{"compound": "m-ZrO2", "system": "H interstitial defect complexed with a F interstitial defect (H_i–F_i), charge +1, spin 1/2, about C1 symmetry, nucleus: Zr with 7 O at 2.05 to 2.28 Å, 4.29 Å from the atom with the most spin", "method": "DD-PBE0 on HSE06 geometries", "remark": "the isotropic part lacks core polarization", "Zr-91 spin-dipolar hyperfine constant A_dip (A∥ = A_iso + 2A_dip) [MHz]": -2.94}
{"compound": "HfZrO4", "space_group": "Pc", "system": "La on Zr's site, polar orthorhombic phase, Hf and Zr in alternate (001) planes, charge 0, spin 1/2, about C1 symmetry, nucleus: Zr with 7 O at 2.02 to 2.28 Å, 2.12 Å from the atom with the most spin", "method": "r2SCAN on HSE06 geometries", "remark": "a lower, rearranged state exists; the isotropic part lacks core polarization; in a test radical the isotropic part was over 25% off the all-electron value", "Zr-91 spin-dipolar hyperfine constant A_dip (A∥ = A_iso + 2A_dip) [MHz]": -0.84}